Calculated properties

According to PBEsol on r²SCAN+rVV10 geometries, an unsupported (011) nanosheet comprising 8 cationic layers of orthorhombic Pca21-HfO2 (top and bottom surfaces each with 3 NH replacing oxygen per 37 Å² cell, polar direction c) (remark: not checked against measurements) has a ΔE_bulk of the parent phase relative to the m-phase (P21/c) of 60.0 meV per cation. At the CCSD(T)//ωB97X-D3(BJ) level, dissociative electron capture by SiCl2(NH2)2 in the gas phase giving SiCl2(NH2) + NH2⁻ (remark: not checked against measurements) shows a 0 K thermochemical threshold energy of 4.06 eV. According to B3LYP-D4/C-PCM, the intermediate (INT) along the aqueous-phase pathway for Si–O bond breaking by the HF2⁻ anion in the Si(OH)3-OSi(OH)3 cluster model of SiO2 (6 further explicit waters, etchant at 1 mol/L, associative path; at this point: adduct) has a Si-O bond distance (bond to the leaving group) of 1.717 Å, a length of the new Si-F bond of 1.753 Å and an angle between the newly bound group and the leaving group at the reaction center of 179 degrees. At the LAK on r²SCAN geometries level, an H atom (neighbours Ga at 1.65 Å (which has 3 O), Zn at 1.85 Å (4 O); nearest O at 2.84 and 2.85 Å) at an O vacancy holding one H (charge +1; as H on metal; the missing O was bonded to 2 Ga and 1 Zn; nearest metals Ga at 1.8 Å, Zn at 1.9 Å, Zn at 2.5 Å, Ga at 3.2 Å and Zn at 3.6 Å) in amorphous Ga-Zn-O with Ga:Zn = 1:2 (remark: such values missed their lab check, which had only other elements; a learned potential made the glass; includes a lasting rearrangement of the glass) shows a nuclear quadrupole coupling constant C_Q of ²H of 0.058 MHz and a η_Q of 0.39. According to LAK ΔSCF on r²SCAN geometries, an O atom (neighbours Ga at 1.92 Å (which has 4 O), Ga at 1.99 Å (5 O), Ga at 2.02 Å (5 O); 2.51 Å from the defect) at interstitial H (charge -1; as H on metal; nearest metals Ga at 1.7 Å, Ga at 1.8 Å, Ga at 2.6 Å, Ga at 3.2 Å and Ga at 3.4 Å) in amorphous Ga2O3 (remark: not checked against measurements; a learned potential made the glass; usually not the lowest form at this charge; without the cell's charged background, about 0.2 eV higher per unit of positive charge) has an O 1s core-level shift (CLS) from the mean O binding energy in the pristine film of -1.40 eV. According to r²SCAN+rVV10 with PBEsol's Born charges and ε∞, anatase TiO2 with 2 Dy for Ti and 1 O vacancy in 12 formula units (lowest arrangement found, stress-free, space group P1, the ideal anatase cell's axes a ≤ b, single domain at 0 K and fixed strain) (remark: this method missed its lab check; the anatase cell is partly reconstructed) has an average total (electronic + ionic) dielectric constant of 30.0, a total (electronic + ionic) dielectric constant along a of 26.1, a static ε_r along b of 31.5 and a static relative permittivity along the c axis of 32.3. According to HSE06+rVV10 on r²SCAN+rVV10 geometries, isolated Al atom on suspended pristine bilayer SiO2 (hexagonal) (adatom at its adsorption site, supercell with 84 sheet atoms) has a highest occupied level relative to vacuum on the atom side of -3.40 eV and a lowest unoccupied molecular orbital (LUMO) energy with respect to the vacuum on the atom's side of the sheet of -2.38 eV. At the HSE06 (partly with r²SCAN force constants) + T-matrix and Boltzmann transport level, carbon-site hafnium in 4H-SiC in P63mc (4H phase, 1×10²⁰ cm⁻³ of off-center Hf_C(h) in the +2 charge state, akin to a vacancy-interstitial complex, without electron-phonon scattering) (remark: the same calculation in r2SCAN missed its lab check on dopants that give free carriers; the defect's scattering is probably a little low; from a small supercell, whose images affect the defect strongly) shows a mean defect-induced phonon scattering rate at 2 THz of 5.0 ns⁻¹, a mean defect-induced phonon scattering rate at 3 THz of 130 ns⁻¹, a mean defect-induced phonon scattering rate at 4 THz of 390 ns⁻¹, a mean defect-induced phonon scattering rate at 6 THz of 190 ns⁻¹, a mean defect-induced phonon scattering rate at 8 THz of 250 ns⁻¹ and a mean defect-induced phonon scattering rate at 12 THz of 230 ns⁻¹.